Calculated properties

Crystal	Space group	System	Theory	Remark	Result
PtIn5	I4/mcm	(110) surface, 3.5 Å film	HISS	-	density of states N(E) averaged over approximately E$_F$ ± 0.2 eV 0.502 states/eV per atom
Sc$_6$Sn$_2$Si	No. 189	-	DFT-LDA	-	density of states N(E) averaged over approximately E$_F$ ± 0.2 eV 1.536 states/eV per atom
CoMoAs$_2$	No. 194	-	OFR2	-	density of states N(E) averaged over approximately E$_F$ ± 0.2 eV 0.518 states/eV per atom
Ni$_2$AgSi (110) surface	No. 123	7.7 Å film	DFT-LDA	-	density of states N(E) averaged over approximately E$_F$ ± 0.2 eV 0.473 states/eV per atom
TiMoN (110) surface	No. 109	5.9 Å film	DFT-LDA	-	density of states N(E) averaged over approximately E$_F$ ± 0.2 eV 0.984 states/eV per atom
MoRu$_2$ (0001) surface	No. 194	13.0 Å film	DFT (PBEsol)	-	density of states N(E) averaged over approximately E$_F$ ± 0.2 eV 0.992 states/eV per atom
PtPdNi$_2$ (11-20) surface	No. 166	5.3 Å film	DFT (PBEsol)	-	density of states N(E) averaged over approximately E$_F$ ± 0.2 eV 1.767 states/eV per atom; DOS spin polarization near E$_F$ -71.51 %; max. atomic spin moment m$_s$ 0.944 μB
BaPdAg2Ga4	R-3m	(10-10) surface, 5.1 Å film	r2SCAN meta-GGA	doubtful	density of states N(E) averaged over approximately E$_F$ ± 0.2 eV 0.435 states/eV per atom
LaRu2Si2N	I4/mmm	(100) surface, 4.1 Å film	r2SCAN+SOC	doubtful	density of states N(E) averaged over approximately E$_F$ ± 0.2 eV 0.396 states/eV per atom
HfTiSi	Pnma	(010) surface, 9.1 Å film	optB88-vdW	-	density of states N(E) averaged over approximately E$_F$ ± 0.2 eV 0.997 states/eV per atom
TaCoNi$_2$	-	(100) slab, about 7 Å thick	DFT (PBEsol)	-	density of states N(E) averaged over approximately E$_F$ ± 0.2 eV 1.140 states/eV per atom
TaNb$_2$Mo$_3$ (100) surface	No. 51	9.1 Å film	r2SCAN meta-GGA	doubtful	density of states N(E) averaged over approximately E$_F$ ± 0.2 eV 0.846 states/eV per atom
MgPd2As	Cmcm	(001) surface, 3.6 Å film	r2SCAN meta-GGA	-	density of states N(E) averaged over approximately E$_F$ ± 0.2 eV 0.315 states/eV per atom
CaMgSb$_2$	-	(100) slab, about 9 Å thick ({100} on the underlying tetragonal axes), with Li for the outermost Mg	DFT-LDA	-	density of states N(E) averaged over approximately E$_F$ ± 0.2 eV 0.467 states/eV per atom
TaNi2Al	Fm-3m	(110) surface, 10.5 Å film	r2SCAN+rVV10	-	density of states N(E) averaged over approximately E$_F$ ± 0.2 eV 0.571 states/eV per atom
ScZnIn	No. 189	-	HSE06 hybrid DFT	-	density of states N(E) averaged over approximately E$_F$ ± 0.2 eV 0.513 states/eV per atom
Sr3Cu2In4	C2/m	(110) surface, 8.6 Å film	r2SCAN meta-GGA	doubtful: the cells may differ in a second way, such as a distortion that only some of them made, so their differences needn't come from the stated change	density of states N(E) averaged over approximately E$_F$ ± 0.2 eV 0.724 states/eV per atom
Mg2LaZn2	-	(100) film, about 9 Å thick (on the ordered crystal's own axes), with Y for the outermost La	LDA+SOC	-	density of states N(E) averaged over approximately E$_F$ ± 0.2 eV 0.740 states/eV per atom
ScHfIrCu (110) surface	No. 216	11.4 Å film	r2SCAN meta-GGA	-	density of states N(E) averaged over approximately E$_F$ ± 0.2 eV 0.649 states/eV per atom
Ta$_2$W (10-10) surface	No. 164	7.9 Å film	TM	-	density of states N(E) averaged over approximately E$_F$ ± 0.2 eV 1.228 states/eV per atom
VCr$_5$ (010) surface	No. 65	12.0 Å film	DFT-LDA	-	density of states N(E) averaged over approximately E$_F$ ± 0.2 eV 0.810 states/eV per atom
Sc$_6$Sb$_5$Se (010) surface	No. 12	6.1 Å film	r2SCAN+D3(BJ)-ATM	-	density of states N(E) averaged over approximately E$_F$ ± 0.2 eV 0.556 states/eV per atom
Ru$_3$Ga$_2$Al (100) surface	No. 65	4.2 Å film	DFT (PBEsol)	-	density of states N(E) averaged over approximately E$_F$ ± 0.2 eV 1.536 states/eV per atom
CaMgCu	P-62m	(10-10) surface, 6.5 Å film	HSE06 hybrid DFT	-	density of states N(E) averaged over approximately E$_F$ ± 0.2 eV 0.482 states/eV per atom